GaSiS3 (P-31m) by r2SCAN+rVV10 -> hydrogenic acceptor ionization energy E<sub>A</sub> 174.2 meV, acceptor Bohr radius 3.3 Å, effective static dielectric constant seen by a point charge 12.5
Zn2SiO4 (I-42d) by an optimally tuned hybrid (PBE-based) -> tuned short-range Fock exchange fraction α 32.1 %, spread of the WF selected for tuning 0.86 Å²
Ag<sub>2</sub>SiO<sub>3</sub> (P2<sub>1</sub>2<sub>1</sub>2<sub>1</sub>, no. 19) by r2SCAN -> E<sub>b</sub> (hydrogenic donor) 113.1 meV, hydrogenic donor radius 7.5 Å, effective static dielectric constant seen by a point charge 8.9
zinc-blende ZnS, start: r²SCAN by GW (G₀W₀@r2SCAN) -> computed band gap 3.73 eV; vs observed: band gap = 3.68 eV (cubic, 298 K)
2H-GaP by PBEsol -> bulk elastic modulus 85 GPa; vs observed: GaP (cubic, F-43m): bulk modulus = 89 GPa
RuGe2 (C2/m) by PBEsol -> volumetric mass density 8.90 g/cc, energy relative to the most stable decomposition products 12 meV per atom, density of states at the Fermi level 0.23 per eV per atom
Ca<sub>2</sub>Fe<sub>7</sub>O<sub>11</sub> (C2/m, no. 12) by r2SCAN (remark: without LO-TO splitting) -> highest-frequency Γ mode without LO–TO splitting 677 cm⁻¹
KAu<sub>2</sub>Zn<sub>2</sub> (I4/mmm, no. 139), (116) slab by r2SCAN+rVV10 -> E<sub>vac</sub> − E<sub>F</sub> 3.38 eV
Hf<sub>3</sub>FeSi<sub>3</sub> (C2/m, no. 12), (20-1) slab by r2SCAN -> E<sub>surf</sub> 2.03 J m-2
Ba11Sr4CdO16 (I4/mmm) by r2SCAN0 -> computed band gap 4.58 eV
Cr3Si-type Nb<sub>3</sub>Si, (111) slab by PBEsol -> E<sub>surf</sub> 2.33 J m-2
CaRuO<sub>3</sub> (Pnma, no. 62), (010) slab by r2SCAN -> H adsorption energy (r2SCAN) -0.924 eV, CO adsorption energy (r2SCAN) -2.03 eV, ΔE(H*) − ΔE(CO*) computed with r2SCAN 1.10 eV